Calculated properties

gas-phase reaction Ru(CH2CHCH2)2(COD) + Al(CH3)3 → Ru(CH2CHCH2)(CH3)(COD) + Al(CH2CHCH2)(CH3)2, cod: 1,5-cyclooctadiene by ωB97X-D3(BJ) => reaction entropy at 298 K and 1 bar 33.8 J/(mol K), zero-point contribution to the reaction enthalpy -4.6 kJ/mol
homogeneous gas reaction in which SiF4 and BCl3 swap ligands to yield SiClF3 and BCl2F by ωB97X-D3(BJ) => reaction entropy at 298 K and 1 bar 21.4 J/(mol K), zero-point contribution to the reaction enthalpy 0.5 kJ/mol
gas-phase reaction [InMeCl2]2 → 2 InMeCl2 by PBE0-D3(BJ) => reaction entropy at 298 K and 1 bar 186 J/(mol K)
the gas-phase protolysis Ru(C2H5)Cp(CO)2 + CH3SH → Ru(CH3S)Cp(CO)2 + C2H6 by ωB97X-D3(BJ) => reaction entropy at 298 K and 1 bar -14.3 J/(mol K), zero-point contribution to the reaction enthalpy 5.4 kJ/mol
gas-phase proton-transfer reaction TaF3I2 + HI → TaF2I3 + HF by ωB97X-D3(BJ) => reaction entropy at 298 K and 1 bar -16.7 J/(mol K), zero-point contribution to the reaction enthalpy 6.0 kJ/mol
gas-phase proton-transfer reaction SiH2ClNH2 + NH3 → SiH2(NH2)2 + HCl by ωB97X-D3(BJ) => reaction entropy at 298 K and 1 bar -3.6 J/(mol K), zero-point contribution to the reaction enthalpy -8.8 kJ/mol
gas-phase addition W((CH3)3CN)2(N(CH3)2)2 + H2 → WH((CH3)3CNH)((CH3)3CN)(N(CH3)2)2 by ωB97X-D3(BJ) => reaction entropy at 298 K and 1 bar -126.6 J/(mol K), zero-point contribution to the reaction enthalpy 26.5 kJ/mol
gas-phase abstraction SiH(N(CH3)2)3 + CH3 → Si(N(CH3)2)3 + CH4 by ωB97X-D3(BJ) => reaction entropy at 298 K and 1 bar 11.2 J/(mol K), zero-point contribution to the reaction enthalpy 14.3 kJ/mol